DFT results

PdAuAgCu(110) surface (P4mm), 4.0 Å film by DFT-PBEsol (remark: doubtful) => DOS near E_F (about ±0.2 eV) 0.372 states/eV per atom
Hf₆MoAl (I4/mmm) by DFT-PBEsol => DOS near E_F (about ±0.2 eV) 0.800 states/eV per atom, modulus of rigidity (Hill average) 55.18 GPa, Young's modulus (Voigt–Reuss–Hill average) 144.4 GPa, elastic stiffness coefficient c11 186.6 GPa, elastic stiffness coefficient c12 90.57 GPa, elastic stiffness coefficient c13 104.8 GPa
NbMnRuIr(110) surface (F4̄3m), 4.4 Å film by vdW-DF => DOS near E_F (about ±0.2 eV) 0.997 states/eV per atom, DOS spin polarization near E_F 16.26 %, maximum site-projected spin moment 3.620 μB
Mg₃RhCu₂In₃(101̄0) surface (P6̄2m), 13.1 Å film by DFT-PBEsol (remark: doubtful) => DOS near E_F (about ±0.2 eV) 0.384 states/eV per atom
As3Se4 (R-3m) by HSE06+D3(BJ) => DOS near E_F (about ±0.2 eV) 0.375 states/eV per atom
ScVFe2 (P4/mmm), (110) surface, 6.2 Å film by DFT-PBEsol (remark: doubtful) => DOS near E_F (about ±0.2 eV) 1.082 states/eV per atom, DOS spin polarization near E_F -39.00 %, maximum site-projected spin moment 1.281 μB
V₂Ru₃Ge₂(112̄0) surface (R3m), 8.3 Å film by DFT-PBEsol => DOS near E_F (about ±0.2 eV) 0.674 states/eV per atom
Zr₂Ge(101) surface (I4/mcm), 8.3 Å film by DFT-PBEsol => DOS near E_F (about ±0.2 eV) 0.887 states/eV per atom
MnCoGa(100) surface (I4mm), 5.9 Å film by DFT (r2SCAN) => DOS near E_F (about ±0.2 eV) 0.378 states/eV per atom, DOS spin polarization near E_F 6.04 %, maximum site-projected spin moment 4.014 μB
W₂Al₅(100) surface (P4/mbm), 13.7 Å film by WC (remark: doubtful) => DOS near E_F (about ±0.2 eV) 0.547 states/eV per atom
Y₃Ru₂Au(110) surface (P4/mmm), 7.2 Å film by DFT (r2SCAN) => DOS near E_F (about ±0.2 eV) 1.037 states/eV per atom
MgPdGa(100) surface (I4mm), 8.1 Å film by r²SCAN+rVV10 => DOS near E_F (about ±0.2 eV) 0.329 states/eV per atom